Simulation summary

Calculations on an In atom (neighbours O at 2.10, 2.10, 2.12, 2.19 and 2.23 Å; nearest metal Zn at 2.98 Å; 3.66 Å from the defect) at an O vacancy holding one H (charge 0; as H on metal; the missing O was bonded to 1 In, 1 Ga and 1 Zn; nearest metals Zn at 1.9 Å, In at 2.3 Å, Ga at 3.2 Å, In at 3.7 Å and In at 3.8 Å) in low-density a-InGaZnO4 (ρ = 5.24 g/cm³) with HSE06 on r²SCAN geometries (remark: a learned potential made the glass; it may ionize in a larger cell; this form is never the stable one in HSE06) yield a s-projected atomic spin population (PAW sphere) of 0.018 electrons, a n_p↑ − n_p↓ within the atomic PAW sphere of 0.004 electrons and a d component of the site-projected spin magnetisation (PAW sphere) of 0.000 electrons.